DFT results

r2SCAN run on orthorhombic titanium monosilicide in Pnma, No. 62, V_Ti–O complex, O coordinated by 1 Si and 2 Ti finished: vibrational energy ħω of O in the fixed host (lowest of three modes) = 44 meV, vibrational energy ħω of O in the fixed host (middle of three modes) = 46 meV, vibrational energy ħω of O in the fixed host (highest of three modes) = 54 meV